{"compound": "β-Si3N4", "space_group": "P63/m", "system": "interstitial Rh, charge 0, spin 1/2, about C1 symmetry, nucleus: Si with 4 N at 1.73 to 1.75 Å, 2.72 Å from the atom with the most spin", "method": "PBEsol on HSE06 geometries", "net spin on the atom (in its Voronoi cell) [electrons]": -0.002}
{"compound": "amorphous oxide of In and Zn in the atomic ratio 1:5", "system": "Zn atom (bonded to 4 O; 3.23 Å from the defect) at an O vacancy holding one H (charge -1; as H on metal; the missing O was bonded to 2 In and 1 Zn; nearest metals In at 1.7 Å, Zn at 1.8 Å, In at 2.6 Å, Zn at 2.8 Å and In at 3.0 Å)", "method": "HSE06 on r2SCAN geometries", "remark": "such values missed their lab check; a learned potential made the glass; it may ionize in a larger cell; metals trap two of the electrons, and in HSE06 such forms are almost never as stable as charge +1", "quadrupole coupling C_Q of ⁶⁷Zn [MHz]": -22.7}
{"compound": "a-SiO2 surface at a coverage of 4.1 OH/nm²", "system": "band of the bend of CH bonded to two C (mixed with the C-C stretch of CH bonded to two C; the 2nd highest in wavenumber of 6 such; one mode per cell) at the reacting site after the step O-H* + SiPh(OMe)3 → O-SiPh(OMe)2* + MeOH, A_cell = 1.5 nm²", "method": "r2SCAN+rVV10", "remark": "one small patch, and a learned potential made the glass; the product may have lower forms", "share of the named motion in the band [%]": 63}
{"compound": "Ru(dmpd)2 adsorbed on Ru(0001)", "system": "dmpd: 2,4-dimethylpentadienyl", "method": "optB88-vdW//rev-vdW-DF2", "remark": "the same calculation in rev-vdW-DF2 missed its lab check on binding energies", "harmonic free energy of adsorption at 10 Pa (200 °C) [eV]": -0.18, "harmonic free energy of adsorption at 10 Pa (300 °C) [eV]": 0.10, "harmonic free energy of adsorption at 10 Pa (400 °C) [eV]": 0.38}
{"compound": "amorphous oxide of In and Ga in the atomic ratio 1:2", "system": "O atom (bonded to 2 In and 1 Ga; 2.69 Å from the defect) at interstitial H (charge -1; as a hydroxyl; nearest metals Ga at 2.5 Å, In at 2.7 Å, Ga at 3.1 Å, In at 3.2 Å and Ga at 3.2 Å)", "method": "LAK on r2SCAN geometries", "remark": "such values missed their lab check; a learned potential made the glass; the structure isn't a minimum in HSE06; metals trap two of the electrons, and in HSE06 such forms are almost never as stable as charge +1; includes a lasting rearrangement of the glass", "quadrupole coupling C_Q of ¹⁷O [MHz]": 5.44}
{"compound": "a single Sn adatom at an A step (with a square microfacet) of Co(0001)", "method": "r2SCAN+rVV10", "energy at the step's foot relative to the terrace [eV]": -0.673}
{"compound": "clean anatase TiO2(101)", "system": "intact adsorbed hexafluoroacetylacetone (enol), adsorption density 0.86 nm⁻²", "method": "r2SCAN on r2SCAN+rVV10 geometries", "remark": "at best metastable, as a reacted form is lower", "shift of the vacuum level by the adsorbate (relative to the adsorbate-free surface) [eV]": 0.06}
{"compound": "reaction Mo(CH2CHCH2)Cp(CO)2* → Mo(CH2CHCH2)(CO)2* + (Cp)* on Mo(110) precovered with 4.6 O per nm²", "system": "lateral cell area: 1.75 nm²", "method": "rev-vdW-DF2", "remark": "this method missed its lab check on clean surfaces' barriers; the barrier may be too high, as the path starts above the reactants' lowest state; any barrier to entering the layer is left out; DFT didn't follow the whole path", "energy of the transition state relative to the gas-phase reactant [eV]": -2.56}